1. Hf2ZrNbTi4Si8 (Pmm2): PET-OMat-S (machine-learned potential) (remark: doubtful: the cell and its end members may not have kept one structure) ΔH_mix relative to Zr3NbTi4Si8 (Pmm2) and Hf3NbTi4Si8 (Pmm2) 0.446 meV/atom